Computed values

crystal & space group & case & method & κl,avg at T = 600 K (r²SCAN) [W/mK] & minimum over directions of the lattice thermal conductivity κl at 600 K from r2SCAN Boltzmann transport [W/mK] & anisotropy factor κ_lat(max)/κ_lat(min) at T = 600 K from the BTE with the r2SCAN meta-GGA & mean relative phonon linewidth at 600 K (BTE, r2SCAN) [%] & relative coherence contribution to the lattice thermal conductivity at 600 K (BTE, r2SCAN) [%] \\
\hline
SrLaAl₃O₇ & Cmm2 & temperature: 600 & Boltzmann equation in r2SCAN & 1.91 & 1.54 & 1.45 & 4.90 & 41.00 \\